First-principles data

reactant complex of the gas-phase reaction Ru(C2H5)Cp(CO)2 + Si(CH3)(OSiH3)3 → Ru(C2H5)(CH3)(CO)2 + Si(OSiH3)3(cyclo[CHCHCHCHCH]), singlet; second reactant: a molecular model of a methyl; surface modeled: a low-k organosilicate
functional: ωB97X-D3(BJ)
distance between the Ru and C atoms whose bond is broken in the reaction: 2.25 Å
Mayer bond order for the ruthenium–carbon bond that undergoes cleavage in the reaction: 1.85
distance between the Si and C atoms whose bond is broken in the reaction: 1.84 Å
Mayer bond order for the silicon–carbon bond that undergoes cleavage in the reaction: 1.23
r(Ru–C) for the bond made in the reaction: 4.83 Å
Mayer bond order (MBO) of the Ru–C bond created during the reaction: 0.00